Computed values

When Al4SbBi3 (P-43m) is calculated with PET-OMAD-S (machine-learned potential), the E_f is 0.06 eV atom⁻¹.

We ran r2SCAN+rVV10 on LiSr2CuO4 (P4/mmm) and found that its E_f is -2.21 eV atom⁻¹.